First-principles data

With rev-vdW-DF2, we obtain for K2Na2HfTe4 [C222] an atomic volume of 40.3 Å³/atom.

Calculations on YLu3O8 [Cm] with MACE-MPA-0 (machine-learned potential) yield an atomic volume of 12.5 Å³/atom.